Calculated properties

Within DFT-r2SCAN, Y₃InS₆ [#36] (uniaxial [100] strain of -0.75%) is found to have a strain energy per atom of 0.535 meV/atom and a longitudinal stress in uniaxial tension (+) or compression (−) of -0.906 GPa.
Within DFT-PBEsol, Y₆CoBiSb [#174] (+3% biaxial strain in (10-10), no Poisson relaxation) is found to have a strain energy per atom of 19.33 meV/atom and an average in-plane normal stress (+ tensile, − compressive) of 3.698 GPa.
Within PET-OMat-S (machine-learned potential), zinc sulphide [#186] (+1% isotropic strain within the (0001) plane) is found to have a strain energy per atom of 1.837 meV/atom and an average in-plane normal stress (+ tensile, − compressive) of 1.439 GPa.
Within SevenNet-0 (machine-learned potential), CoPt₇ [#139] (+0.8% isotropic strain within the (001) plane) is found to have a strain energy per atom of 0.785 meV/atom and an average in-plane normal stress (+ tensile, − compressive) of 0.910 GPa.